compound, case, functional, remark, result
the gas-phase dissociative ionization e⁻ + SiH2Et2 → SiH2Et⁺ + C2H5 + 2 e⁻, -, CCSD(T)//ωB97X-D3(BJ), not checked against measurements, thermochemical threshold energy at 0 K 10.73 eV
Au adatom on free-standing graphene with a 21.8° tilt grain boundary of pentagon-heptagon pairs, -, r²SCAN+rVV10, not checked against measurements, barrier to pass through the sheet from where it lands 6.92 eV
gas-phase dissociative ionization e⁻ + OsCp → Os⁺ + Cp + 2 e⁻, -, B2GP-PLYP-D3(BJ)//ωB97X-D3(BJ), not checked against measurements; a structure keeps a stray imaginary mode, thermochemical threshold energy at 0 K 12.02 eV
amorphous SiO₂ with 4.1 OH/nm², "reaction O-[C6H15Si]* + HfCl4 → O-HfCl3* + [C6H15Si]Cl at a full inhibitor layer of butyl(dimethylamino)dimethylsilane (bound by SiMe2(nBu)(NMe2) + H* → SiC6H15* + C2H7N; 2.1 per nm²), surface cell area 1.45 nm², p = 10 Pa", transition-state theory on r²SCAN+rVV10, not checked against measurements; one patch of a glass that a learned potential made; the slab has a lower form; with estimated vibrations, "log10 of the net rate per site in s⁻¹, ignoring competing reactions (150 °C) -15.3; log10 of the net rate per site in s⁻¹, ignoring competing reactions (250 °C) -12.5; log10 of the net rate per site in s⁻¹, ignoring competing reactions (350 °C) -10.5"
amorphous 4:2:3 indium-gallium-zinc oxide, "Ga atom (bonded to 4 O; 3.75 Å from the defect) at an O vacancy holding one H (charge +1; as H on metal; the missing O was bonded to 2 In and 1 Ga; nearest metals Ga at 1.7 Å, In at 2.2 Å, In at 2.3 Å, Zn at 2.7 Å and Zn at 3.5 Å)", HSE06 on r²SCAN geometries, such values missed their lab check; a learned potential made the glass, quadrupole coupling C_Q of ⁷¹Ga 16.5 MHz
the Σ3 (110) twist grain boundary in fcc Al, -, RPBE, the same calculation in r2SCAN missed its lab check, grain boundary energy 0.462 J/m²
single O adatom on clean α-Al₂O₃(0001), -, rev-vdW-DF2, the same calculation in r2SCAN+rVV10 missed its lab check on barriers, hopping diffusion barrier in the easiest direction 1.338 eV
HCNH⁺ → NH⁺ + CH (gas phase), parent molecule: iminomethyl radical, ωB97M-V//ωB97X-D3(BJ), not checked against measurements; a ground state's spin is unsure, dissociation energy at 0 K 13.39 eV